Calculated properties

* InP, C_P–V_P pair, charge +1, spin 1/2, about Cs symmetry, nucleus: In with 4 P at 2.55 to 2.58 Å, 4.1 Å from the atom with the most spin: HSE06 (remark: this charge is never the stable one; the isotropic part lacks core polarization) smallest-magnitude principal component of the indium-115 hyperfine interaction 39.4 MHz, principal ¹¹⁵In hyperfine coupling constant of intermediate magnitude 40.3 MHz, largest-magnitude principal component of the indium-115 hyperfine interaction 52.0 MHz
* InGaZnO4 (space group P2/m, No. 10), V_O, Ga and Zn ordered in rows, charge +1, spin 1/2, on the O site with 3 In and 1 Zn at a mean 2.12 Å, about Cs symmetry, nucleus: In with 6 O at 2.15 to 2.21 Å, 5.81 Å from the atom with the most spin: HSE06 (remark: this charge is never the stable one; the isotropic part lacks core polarization) smallest-magnitude principal component of the indium-115 hyperfine interaction 45.7 MHz, principal ¹¹⁵In hyperfine coupling constant of intermediate magnitude 46.3 MHz, largest-magnitude principal component of the indium-115 hyperfine interaction 47.2 MHz
* bixbyite In2O3, Tc_In, charge +3, spin 1/2, on the In site with 6 O at a mean 2.19 Å, about C2 symmetry, nucleus: In with 5 O at 2.08 to 2.20 Å, 3.48 Å from the atom with the most spin, mean of 2 alike: HSE06 (remark: the isotropic part lacks core polarization) smallest-magnitude principal component of the indium-115 hyperfine interaction 22.3 MHz, principal ¹¹⁵In hyperfine coupling constant of intermediate magnitude 22.7 MHz, largest-magnitude principal component of the indium-115 hyperfine interaction 24.8 MHz
* baddeleyite-type HfO2, In_Hf–Ta_Hf pair, charge +1, spin 1/2, about C1 symmetry, nucleus: In with 7 O at 2.11 to 2.37 Å, part of the defect, 2.2 Å from the atom with the most spin: HSE06 (remark: the isotropic part lacks core polarization) smallest-magnitude principal component of the indium-115 hyperfine interaction -65.1 MHz, principal ¹¹⁵In hyperfine coupling constant of intermediate magnitude -66.5 MHz, largest-magnitude principal component of the indium-115 hyperfine interaction -70.9 MHz
* β-Ga2O3, In_Ga–V_O pair, charge +1, spin 1/2, on the Ga site with 4 O at a mean 1.84 Å and the O site with 3 Ga at a mean 1.91 Å, about Cs symmetry, nucleus: In with 3 O at 2.05 to 2.07 Å, part of the defect and with the most spin: HSE06 (remark: this charge is never the stable one; the isotropic part lacks core polarization) smallest-magnitude principal component of the indium-115 hyperfine interaction 4477 MHz, principal ¹¹⁵In hyperfine coupling constant of intermediate magnitude 4482 MHz, largest-magnitude principal component of the indium-115 hyperfine interaction 4839 MHz